DFT results

LaTiO2S [P4/mmm] by PW91+U -> theoretical band gap 0.00 eV
tetragonal BTO [No. 99], (001) plane strained biaxially by +1% by GW (G₀W₀@PBE) -> theoretical band gap 3.24 eV [observed: unstrained BaTiO3 (perovskite, P4mm): band gap 3.3 eV (approximate)]
H$_2$SeO$_3$ [No. 1] by PBE0@PBE -> theoretical band gap 6.79 eV
CaAl$_2$Si$_2$ [No. 164] by r²SCAN -> theoretical band gap 0.00 eV [observed: band gap 0 eV (CaAl2Si2 type, a metal, no gap)]
1T-GeS2 [P-3m1] by HSE06 -> theoretical band gap 1.39 eV [observed: GeS2 (phase not stated): band gap 3.4 eV]
PdTeSe [No. 156], (11$\bar{2}$0) plane strained biaxially by -2% by PBE+D3(BJ) -> theoretical band gap 0.00 eV
Ni$_6$AuCu$_2$Sn$_3$ [No. 71], +2% biaxial strain in (100), no Poisson relaxation by GGA-PBEsol -> theoretical band gap 0.00 eV
antimony(III) telluride, two-dimensional crystal by PBE+SOC -> theoretical band gap 0.35 eV